First-principles data

When Ni<sub>3</sub>Sn in P6<sub>3</sub>/mmc, No. 194 ((0001) plane strained biaxially by +1.6%, remaining dimensions unchanged) is calculated with r2SCAN meta-GGA, the density of states within about 0.2 eV of the Fermi energy is 0.608 states/eV per atom, the energy difference ΔE with respect to the unstrained lattice is 8.178 meV atom⁻¹ and the direction-averaged in-plane stress σ<sub>ip</sub> (positive for tension) is 6.198 GPa.